First-principles data

zincblende BP in F-43m, No. 216, Fe_{B} center, 1 in every 27 substituted; r2SCAN-L; M_tot per cell 0.998 Bohr magnetons; maximum local spin moment 0.795 Bohr magnetons
InGa3P2As2 in Cm, No. 8; HSE06@PBE; calculated E_g^dir 1.457 eV
Sr2IrGe in R3m, Ni substituting for Ir, 25% Ni; DFT-r2SCAN; N(E) within ~0.4 eV of E_F 0.785 states/eV per atom
Ag2InSe2S in Cc, (010) surface, 6.2 Å film; r2SCAN+D3(BJ)-ATM; work function φ 5.93 eV
CrSnO2 in P63/mmc, neutral Sn vacancy, 32-atom cell; DFT-PBEsol; M_tot per cell 23.06 Bohr magnetons; maximum local spin moment 2.515 Bohr magnetons
Nb5Pd4Au(110) surface in P4/mmm, No. 123, film thickness 7.9 Å; r2SCAN+SOC; N(E) within ~0.2 eV of E_F 0.937 states/eV per atom
Ba3Sr3Bi2SbCl3 in Cm, No. 8; DFT-r2SCAN; Sb–neighbour distance averaged over the 6 closest atoms 3.317 angstrom; Bi–neighbour distance averaged over the 6 closest atoms 3.375 angstrom
CaSc2Pd2 in P4/mbm, No. 127, neutral Pd_{i} center, 30 atoms per supercell, pure elements as reference; DFT-HSE06 (remark: doubtful: it includes the strain energy of another functional's geometry); defect formation enthalpy ΔH_f -0.93 eV
InGaSSe in C2/m, No. 12, As_{S} center, 1 in every 6 substituted; DFT (LDA) (remark: doubtful); M_tot per cell 0.306 Bohr magnetons; maximum local spin moment 0.067 Bohr magnetons
Mg3La3Ir2Au(10-10) surface in P-62m, No. 189, film thickness 19.6 Å; HISS (remark: doubtful: it includes the strain energy of another functional's geometry); E_surf 0.90 J/m^2
Na2InRhSe4 in P2/m, No. 10; PET-OMat-S (machine-learned potential); atomic volume 23.0 Å³/atom
P2S3 in P21/c, No. 14; r2SCAN+D3(BJ); heat of formation -0.25 eV/atom; vs experiment: P2S3 (phase not stated): formation enthalpy = -80 kJ/mol
MgScCo4B4 in P4/mmm, Ag substituting for Mg, 1 in 4; MS-B86bl (remark: doubtful: it includes the strain energy of another functional's geometry); substitution energy E_sub 1.21 eV
Y5ScNi2Zn4 in C2/m, No. 12; DFT-PBEsol; polycrystalline shear wave velocity 2.494 km/s; θ_D from the mean sound velocity 305.0 K
Sc2Si3 in Fdd2, (100) surface, 4.5 Å film; DFT (LDA); work function φ 3.63 eV
AsP3 in R3m; rVV10; unit cell dimension a 3.453 angstrom; lattice parameter c 25.57 angstrom